{"compound": "wurtzite ZnS", "space_group": "P63mc", "system": "+4.5% shear strain between [1-100] and [0001]", "method": "r²SCAN", "strain energy per atom [meV/atom]": 3.658, "σ_shear [GPa]": 1.327}
{"compound": "ScMoN3", "space_group": "Ama2, No. 40", "system": "+3% isotropic strain within the (100) plane", "method": "MACE-MPA-0 (machine-learned potential)", "strain energy per atom [meV/atom]": 9.699, "average in-plane normal stress (+ tensile, − compressive) [GPa]": 3.488}
{"compound": "hcp ruthenium", "space_group": "P63/mmc, No. 194", "system": "+3% strain along the [0001] axis, no transverse cell relaxation", "method": "MACE-MPA-0 (machine-learned potential)", "strain energy per atom [meV/atom]": 23.32, "applied uniaxial stress (σ > 0 for tension) [GPa]": 17.28}
{"compound": "TaNbCo2Si2", "space_group": "P-4m2, No. 115", "system": "-1.5% isotropic strain within the (001) plane", "method": "r²SCAN", "strain energy per atom [meV/atom]": 8.750, "average in-plane normal stress (+ tensile, − compressive) [GPa]": -6.524}
{"compound": "boron nitride", "space_group": "Fmm2, No. 42", "system": "applied [001]–[100] shear of +2.25%", "method": "GFN1-xTB (tight binding)", "strain energy per atom [meV/atom]": 4.382, "σ_shear [GPa]": 6.717}
{"compound": "ScAl3N4", "space_group": "Pm, No. 6", "system": "+3% isotropic strain within the (100) plane", "method": "vdW-DF2", "strain energy per atom [meV/atom]": 21.01, "average in-plane normal stress (+ tensile, − compressive) [GPa]": 9.044}
{"compound": "Be2Zn2TeSe3", "space_group": "Pm, No. 6", "system": "-1% isotropic strain within the (100) plane", "method": "optB88-vdW", "strain energy per atom [meV/atom]": 1.871, "average in-plane normal stress (+ tensile, − compressive) [GPa]": -1.405}
{"compound": "eta-AuSn4", "space_group": "Ccce, No. 68", "system": "-1.5% [100] uniaxial strain", "method": "HSE", "remark": "doubtful", "strain energy per atom [meV/atom]": 0.696}
{"compound": "Ba3HfZrTiO9", "space_group": "P3m1, No. 156", "system": "+1% isotropic strain within the (0001) plane", "method": "PET-OMat-S+D3(BJ) (machine-learned potential)", "strain energy per atom [meV/atom]": 2.867, "average in-plane normal stress (+ tensile, − compressive) [GPa]": 3.202}
{"compound": "Ir2SnPb3", "space_group": "Pn-3m, No. 224", "system": "applied [001]–[110] shear of +3%", "method": "r2SCAN+SOC", "strain energy per atom [meV/atom]": 1.561, "σ_shear [GPa]": 0.712}
{"compound": "half-Heusler lithium zinc arsenide", "space_group": "F-43m, No. 216", "system": "+2% [110] uniaxial strain", "method": "SCAN+rVV10", "strain energy per atom [meV/atom]": 2.303, "applied uniaxial stress (σ > 0 for tension) [GPa]": 2.260}
{"compound": "Cd4Zn2SeS3Te2", "space_group": "C2, No. 5", "system": "-4.5% isotropic strain within the (001) plane", "method": "MACE-MPA-0 (machine-learned potential)", "strain energy per atom [meV/atom]": 17.54, "average in-plane normal stress (+ tensile, − compressive) [GPa]": -2.268}